DFT-r2SCAN gives wurtzite MgTe (P63mc) (biaxial ε∥ = -1.5%, (0001) plane) a lowest optical-branch frequency at the BZ center (negative for an imaginary mode) of 40.02 1/cm, an orientation-averaged phonon thermal conductivity at 300 K of 14.33 W/m·K, a phonon thermal conductivity κph in the plane normal to c at 300 K of 13.37 W/m·K, a lattice thermal conductivity κL along c at 300 K of 16.24 W/m·K and an average κL at 300 K (isotopically pure) of 15.02 W/m·K.
DFT-PBEsol predicts that CdSnGeO5 (C2/c) has a me* of 0.24 m0.
HSE06+BSE predicts that Zr3GeO8 (I-42m) (-2% biaxial strain in the (110) plane) has a binding energy of the first direct exciton of 0.434 eV and a real part of the complex refractive index at 589 nm with excitonic effects of 2.237.
DFT-r2SCAN predicts that Ba2F2Te2Zn (P-4m2) (+3.38% [001]/[100] shear strain) (remark: without LO-TO splitting) has an ω_max(Γ) of 260 1/cm.
PET-OMat-S (machine-learned potential) gives CdO (P63mc) a lowest optical-branch frequency at the BZ center (negative for an imaginary mode) of 17.92 1/cm.
rVV10 gives S2Se2SnV (P-3m1) an elastic constant C13 of 18.63 GPa, an elastic constant C33 of 37.91 GPa, an elastic constant C44 of 11.26 GPa, a largest local spin magnetic moment μ_spin of 1.211 μ_B and a ν_VRH of 0.279.
r2SCAN+D3(BJ) predicts that Bi3I4SbTe4 (P3m1) has a formation enthalpy of -0.5 eV atom⁻¹.
SCAN+rVV10 gives Al5AsGaP5 (Cm) (biaxial ε∥ = -2%, (001) plane) a volume of 20 Å^3/atom.